Simulation summary

At the PBEsol on rescaled r²SCAN geometries level, phosphorus trapped by the niobium vacancy in NbSi<sub>2</sub> (P6<sub>2</sub>22) (remark: not checked against measurements) shows a log10 of the vacancy-to-host-atom ratio at which half of the phosphorus is trapped at 100 °C of -38.0, a log10 of the vacancy-to-host-atom ratio at which half of the phosphorus is trapped at 400 °C of -21.7 and a log10 of the vacancy-to-host-atom ratio at which half of the phosphorus is trapped at 800 °C of -14.2. At the r²SCAN+rVV10 on rescaled r²SCAN geometries level, phosphorus trapped by the silicon vacancy in Ni<sub>3</sub>Si (Pm-3m) (remark: not checked against measurements; the small cell strains the interstitial, raising its energy) shows a log10 of the vacancy-to-host-atom ratio at which half of the phosphorus is trapped at 100 °C of -85.2, a log10 of the vacancy-to-host-atom ratio at which half of the phosphorus is trapped at 400 °C of -47.3 and a log10 of the vacancy-to-host-atom ratio at which half of the phosphorus is trapped at 800 °C of -29.7.